Calculated properties

TiSiN2S (Cm) / DFT-PBE / average distance between S and its 2 nearest neighbours 2.228 Å
Au₂Hg₆O₃S (Pmm2) / PBE+D3(BJ) / average distance between S and its 2 nearest neighbours 2.374 Å
Ga2Te2S (Cc) / DFT-PBE / average distance between S and its 2 nearest neighbours 2.369 Å / average distance between Te and its 2 nearest neighbours 2.631 Å
SSe₂ (C2) / PBE+D3(BJ) / average distance between S and its 2 nearest neighbours 2.274 Å